Calculated properties

We ran rev-vdW-DF2//r2SCAN+rVV10 on the reaction Ru(acac)2(CO)2 → Ru(acac)(CO)2* + acac* (Ru(acac)2(CO)2 = bis(acetylacetonato)dicarbonylruthenium) at a full inhibitor layer of butanethiol (bound by BuSH → C4H9S* + ½ H2; 5.7 per nm²), less one molecule per cell, on bare Ru(0001) surface (1.57 nm² periodic slab model) (remark: not checked against measurements; from a constrained structure, not a true saddle) and found that its apparent barrier (transition state vs. separated reactants) is 4.01 eV, its activation energy Ea referenced to the adsorbed state is 4.68 eV and its inhibitor-induced shift in transition-state energy (inhibited minus uninhibited surface, each at its best site) is 6.73 eV.

When the reaction C2H5O* → C2H4O + H* at a full inhibitor layer of ethanol (bound by EtOH + OH* → C2H5O* + H2O; 5.7 per nm²) on wurtzite CoO(0001) with 5.7 bridging OH per nm² (a model of cobalt's native oxide) (1.40 nm² cell) is calculated with transition-state theory on r2SCAN+rVV10 (remark: this method missed its lab check on layers' densities and losses; an unconfirmed saddle; the loss may only thin the layer; the saddle may be that of another motion; with estimated vibrations), the log10 of the net turnover frequency in s⁻¹ at 150 °C, neglecting competing reactions is -5.8, the log10 of the net turnover frequency in s⁻¹ at 250 °C, neglecting competing reactions is -1.2, the log10 of the net turnover frequency in s⁻¹ at 350 °C, neglecting competing reactions is 1.9 and the log10 of the net turnover frequency in s⁻¹ at 450 °C, neglecting competing reactions is 4.0.

We ran rev-vdW-DF2//r2SCAN+rVV10 on MoO2Cl2 adsorbed on a full inhibitor layer of acetic acid (bound by AcOH → C2H3O2* + ½ H2; 5.6 per nm²), less one molecule per cell, on pristine (100) surface of TiN (1.78 nm² periodic slab model) (remark: not checked against measurements) and found that its adsorption energy for molecular (undissociated) adsorption, negative if favourable is -2.29 eV.

We ran r2SCAN+rVV10 on the reaction O-H* + Mo(cht)(CO)3 → O-Mo(CO)3(cht·H)* (Mo(cht)(CO)3 = tricarbonyl(cycloheptatriene)molybdenum) on amorphous HfO2 with 6.7 OH/nm² (1.19 nm² periodic slab model) (remark: this method missed its lab check on barriers; a higher saddle may lie on the way; a lower path may exist; one patch of a glass that a learned potential made) and found that its activation energy Ea referenced to the adsorbed state is 1.58 eV and its apparent barrier (transition state vs. separated reactants) is 0.36 eV.

When the reaction C4H10O3P* + H2O → BuPO3H2 + OH* at a full inhibitor layer of butylphosphonic acid (bound by BuPO3H2 → PC4H10O3* + ½ H2; 4.8 per nm²) on bare Pt(111) surface (supercell area 1.67 nm², p_gas = 10 Pa) is calculated with transition-state theory on rev-vdW-DF2//r2SCAN+rVV10 (remark: r2SCAN+rVV10 missed its lab check on layers' densities and losses; a higher saddle may lie on the way; other bonds change too), the log10 of the net turnover frequency in s⁻¹ at 150 °C, neglecting competing reactions is -17.4, the log10 of the net turnover frequency in s⁻¹ at 250 °C, neglecting competing reactions is -12.1, the log10 of the net turnover frequency in s⁻¹ at 350 °C, neglecting competing reactions is -8.9 and the log10 of the net turnover frequency in s⁻¹ at 450 °C, neglecting competing reactions is -7.3.

We ran rev-vdW-DF2//r2SCAN+rVV10 on the reaction [C4H9S]* + Al(iBu)3 → iBu* + [C4H9S]Al(iBu)2 (Al(iBu)3 = triisobutylaluminium) at a full inhibitor layer of butanethiol (bound by BuSH → C4H9S* + ½ H2; 6.1 per nm²) on bare W(110) surface (1.48 nm² periodic slab model) (remark: not checked against measurements; an inhibitor lifts off the surface, over an unknown barrier; from a constrained structure, not a true saddle) and found that its apparent barrier (transition state vs. separated reactants) is 5.52 eV and its activation energy Ea referenced to the adsorbed state is 6.01 eV.

We ran r2SCAN+rVV10 on the reaction RuCp2 → Ru(C5H5)* + C5H5* (RuCp2 = bis(cyclopentadienyl)ruthenium) on hydroxylated (0001) face of hexagonal wurtzite ZnO with OH in bridging positions at 5.6 groups per nm² (1.08 nm² periodic slab model) (remark: not checked against measurements; the polar slab has an unscreened field) and found that its reaction energy from the separated reactants to the adsorbed products is 0.42 eV.

When the reaction Cl* + Hf(MeCp)2Me(OMe) → OMe* + Hf(MeCp)2MeCl (Hf(MeCp)2Me(OMe) = methoxo(methyl)bis(methylcyclopentadienyl)hafnium) on α-cristobalite SiO2(101) with 4.9 Cl per nm² (1.63 nm² cell, gas at 10 Pa) is calculated with transition-state theory on r2SCAN+rVV10 (remark: this method missed its lab check on sticking probabilities; a higher saddle may lie on the way; an unconfirmed saddle; from a constrained structure, not a true saddle), the activation energy of the reaction from the adsorbed state, from the local Arrhenius slope at 250 °C is 0.89 eV, the log10 of the pre-exponential factor for the reaction from the adsorbed state in s⁻¹ at 250 °C is 10.2, the common logarithm of the forward reaction rate coefficient (per second, from the adsorbed state) at 250 °C is 1.6, the log10(k_rev/s⁻¹) at 250 °C is -2.6 and the log10 of the reactive sticking probability at 250 °C is -11.6.

When MoCl5 adsorbed on a full inhibitor layer of butanethiol (bound by BuSH → C4H9S* + ½ H2; 6.1 per nm²) on bare Co(0001) surface (1.47 nm² periodic slab model) is calculated with transition-state theory on rev-vdW-DF2//r2SCAN+rVV10 (remark: not checked against measurements; the adsorbed precursor is ionized, so this holds only at about one per cell; with estimated vibrations), the Arrhenius activation energy of molecular desorption at 400 °C is 0.87 eV, the 250 °C rate constant for desorption as the intact molecule, as log10(k/s⁻¹) is 8.5, the 400 °C rate constant for desorption as the intact molecule, as log10(k/s⁻¹) is 10.4 and the 550 °C rate constant for desorption as the intact molecule, as log10(k/s⁻¹) is 11.5.

We ran r2SCAN+rVV10 on tricarbonyl(trimethylenemethane)ruthenium adsorbed on a full inhibitor layer of 1,2-ethanedithiol (bound by ethanedithiol + NH2* → C2H5S2* + NH3; 3.4 per nm²), less one molecule per cell, on amorphous Si3N4 with 4.3 NH2 and 4.3 NH per nm² (1.16 nm² cell) (remark: not checked against measurements; one patch of a glass that a learned potential made; the reference layer relaxed to a lower form; the slab has a lower form) and found that its adsorption energy for molecular (undissociated) adsorption, negative if favourable is -0.77 eV.

When the reaction O-[C3H9Si]* + HfCl4 → O-HfCl3* + [C3H9Si]Cl at a full inhibitor layer of (dimethylamino)trimethylsilane (bound by SiMe3(NMe2) + H* → SiC3H9* + C2H7N; 3.3 per nm²), less one molecule per cell, on Si0.5Ge0.5(100) with Si–Ge dimers each carrying OH on the Si and H on the Ge, the OH alternating sides along the row (1.22 nm² periodic slab model) is calculated with rev-vdW-DF2//r2SCAN+rVV10 (remark: not checked against measurements; one random arrangement of the alloy), the apparent barrier (transition state vs. separated reactants) is 1.24 eV, the activation energy Ea referenced to the adsorbed state is 2.12 eV, the reaction energy from the separated reactants to the adsorbed products is 0.31 eV and the reaction energy to the fully separated products, referenced to the separated reactants is -0.03 eV.

When H2 adsorbed on a full inhibitor layer of aniline (bound by aniline + OH* → C6H6N* + H2O; 3.8 per nm²) on native-oxide model for ruthenium consisting of a disordered RuO2 layer on Ru(0001) with 3.8 OH per square nanometre (1.57 nm² periodic slab model) is calculated with optB88-vdW//r2SCAN+rVV10 (remark: r2SCAN+rVV10 missed its lab check on layers' densities and losses; its electronic state is in doubt; one patch of a glass that a learned potential made), the adsorption energy for molecular (undissociated) adsorption, negative if favourable is -0.08 eV.

We ran rev-vdW-DF2//r2SCAN+rVV10 on the reaction C4H7O2* + H2 → nPrCOOH + H* at a full inhibitor layer of butanoic acid (bound by nPrCOOH + OH* → C4H7O2* + H2O; 4.5 per nm²) on amorphous Al2O3 with 7.2 OH/nm² (1.11 nm² periodic slab model) (remark: r2SCAN+rVV10 missed its lab check on layers' densities and losses; a higher saddle may lie on the way; one patch of a glass that a learned potential made; the reference surface relaxed to a lower form; the slab has a lower form) and found that its activation energy Ea referenced to the adsorbed state is 1.91 eV and its apparent barrier (transition state vs. separated reactants) is 1.83 eV.

When the reaction O-H* + MoO2Cl2 → O-MoO2Cl* + HCl at a full inhibitor layer of 3-hexyne (bound by hexyne + H* → C6H11*; 2.7 per nm²) on amorphous WO3 with 4.1 × 10¹⁴ OH/cm² (model of W native oxide) (supercell area 1.46 nm², p_gas = 10 Pa) is calculated with transition-state theory on HSE06-D3(BJ)//r2SCAN+rVV10 (remark: not checked against measurements; from a constrained structure, not a true saddle; one patch of a glass that a learned potential made; with estimated vibrations), the log10 of the net turnover frequency in s⁻¹ at 250 °C, neglecting competing reactions is -12.8, the log10 of the net turnover frequency in s⁻¹ at 400 °C, neglecting competing reactions is -10.1 and the log10 of the net turnover frequency in s⁻¹ at 550 °C, neglecting competing reactions is -8.4.

We ran r2SCAN+rVV10 on the reaction MoCl5 → MoCl4* + Cl* on bare TaN(100) (cubic, distorted) (1.54 nm² periodic slab model) (remark: not checked against measurements; a structure isn't fully relaxed; the ideal slab's distortion is peculiar to this cell) and found that its reaction energy from the separated reactants to the adsorbed products is -8.53 eV.

When the reaction O-[C4H12NSi]* + MoCl5 → O-MoCl4* + [C4H12NSi]Cl at a full inhibitor layer of bis(dimethylamino)dimethylsilane (bound by SiMe2(NMe2)2 + H* → SiC4H12N* + C2H7N; 2.0 per nm²), less one molecule per cell, on amorphous MoO3 with an OH density of 4.1 nm⁻², as a model of native Mo oxide (1.46 nm² periodic slab model) is calculated with optB88-vdW//r2SCAN+rVV10 (remark: not checked against measurements; one patch of a glass that a learned potential made), the reaction energy from the separated reactants to the adsorbed products is -0.59 eV and the reaction energy to the fully separated products, referenced to the separated reactants is 0.29 eV.

We ran ωB97M-V//r2SCAN+rVV10 on the reaction MoOCl3* + H2 → MoHOCl2* + HCl on MoOCl4-reacted AlN(0001) (N-H* → N-MoOCl3*, HCl byproduct) with an initial termination of NH2 on 3/4 and NH3 on 1/4 of the top Al sites (1.00 nm² periodic slab model) (remark: not checked against measurements; the polar slab has an unscreened field; the precursor's own reaction is doubtful) and found that its reaction energy from the separated reactants to the adsorbed products is 0.42 eV, its reaction energy to the fully separated products, referenced to the separated reactants is 0.68 eV and its E_des of the gaseous product is 0.27 eV.

We ran transition-state theory on r2SCAN+rVV10 on the reaction Mo(CO)6 → Mo(CO)5* + CO* at a full inhibitor layer of butanethiol (bound by BuSH → C4H9S* + ½ H2; 5.9 per nm²), less one molecule per cell, on bare Mo(110) surface (supercell area 1.54 nm², p_gas = 10 Pa) (remark: not checked against measurements; from a constrained structure, not a true saddle; the inhibitors move aside, over an unknown barrier; the top may be a constrained point on the way into the layer; the top of the way in, as none of the reaction's own was located; with estimated vibrations) and found that its activation energy of the reaction from the adsorbed state, from the local Arrhenius slope at 250 °C is 1.76 eV, its log10 of the pre-exponential factor for the reaction from the adsorbed state in s⁻¹ at 250 °C is 12.1, its common logarithm of the forward reaction rate coefficient (per second, from the adsorbed state) at 250 °C is -4.9, its log10(k_rev/s⁻¹) at 250 °C is -14.7 and its log10 of the reactive sticking probability at 250 °C is -17.5.